Computed values

r2SCAN+D4 run on CsSrSb (P4/nmm) finished: hole conductivity effective mass (directional harmonic mean) = 1.091 m_0
r²SCAN run on Si (Ia-3), tungsten at a substitutional site (W_Si), sublattice concentration 1/64 (remark: doubtful: the moment doesn't fit the electron count, so bands are partly filled on this k-mesh) finished: net spin magnetic moment per cell = 1.787 μ_B, maximum spin magnetic moment on a single atom = 1.044 μ_B
DFT-LDA run on Mg5Ni (P-62m), calcium atom occupying a magnesium lattice site (Ca_Mg) (next to 10 Mg and 2 Ni), sublattice concentration 1/30 (remark: doubtful: it includes the strain energy of another functional's geometry) finished: ΔE_sub = 0.5 eV
PBEsol+D3(BJ) run on Si2Sb2TeS5 (P1) finished: hole conductivity effective mass (directional harmonic mean) = 0.789 m_0
GGA-PBEsol run on Au2CuSn4 (C2/m) finished: mean atomic volume = 22 Å3/atom
r²SCAN run on Co3AgCu3 (R3m), (11-20)-oriented surface, 6.4 Å slab finished: net spin moment = 0.8 μ_B/atom
WC run on Ba2Ca2MnCoN4 (Cm) finished: mean density of states in a window of roughly ±0.4 eV centred on E_F = 0.541 states/eV per atom, spin polarization around the Fermi energy = 1.23 %, maximum spin magnetic moment on a single atom = 1.366 μ_B
HSE run on Ti5Pt3Ni2Ge5 (C2), neutral titanium vacancy (V_Ti) (site 3 of 3), supercell size: 30 atoms finished: calculated widest band gap in the vicinity of the Fermi level = 0.311 eV, calculated ε(lowest unoccupied) − ε(highest occupied) = 0.121 eV
WC run on Cs2AsPS6 (Imm2) finished: formation enthalpy = -0.7 eV per atom
BEEF-vdW run on HfNb2Ge, (001) film, about 8 Å thick (on the ordered crystal's own axes) finished: mean density of states in a window of roughly ±0.2 eV centred on E_F = 0.936 states/eV per atom
HSE run on ZrRhAu (I4mm), (110)-oriented surface, 12.1 Å slab finished: mean density of states in a window of roughly ±0.2 eV centred on E_F = 0.356 states/eV per atom
GGA-PBEsol run on Mg2Pd4Sn3, (001) film, about 9 Å thick ({0001} on the underlying hexagonal axes) finished: unit-cell parameter a = 4.549 Å, unit-cell parameter b = 7.855 Å, average nearest-neighbour interatomic distance = 2.742 Å, thickness t measured between outermost atomic centres = 7.419 Å